DFT results

## niobium sulfide (Nb₂S₅) in C2/c
DFT-r2SCAN results
volume: 23.0 Å³/atom

## CaPtAs₂O₈ in C2/m, biaxially strained by +2% in the (001) plane
DFT-PBEsol results
volume: 13.2 Å³/atom

## hafnium telluride (HfTe) in P6̄m2
PET-OMat-S (machine-learned potential) results
volume: 23.6 Å³/atom

## zinc-blende AlP
DFT-PBEsol results
volume: 20.5 Å³/atom

## half-Heusler TiIrSb
PET-OMAD-S (machine-learned potential) results
volume: 19.1 Å³/atom

## Si₂Se₂SO in C2
AM05 results
volume: 22.7 Å³/atom

## Cd4HgSSeTe3 in Cm
SevenNet-0 (machine-learned potential) results
volume: 32.9 Å³/atom

## yttrium platinum phosphide (YPt₃P) in I4mm
DFT-r2SCAN results
volume: 17.3 Å³/atom

## La-Rh-Li compound LaRh₂Li₄ in I4/mmm
DFT-PBEsol results
volume: 15.6 Å³/atom

## Ti3Nb3Ir2 in Pmm2
DFT-PBEsol results
volume: 15.9 Å³/atom

## Ta-Mo-Ru-Ir compound TaMoRu₃Ir₃ in P6̄m2
r2SCAN+D3(BJ) results
volume: 14.2 Å³/atom

## Pd-Co-In compound Pd₂Co₃In₃ in P6̄2m
DFT-r2SCAN results
volume: 16.7 Å³/atom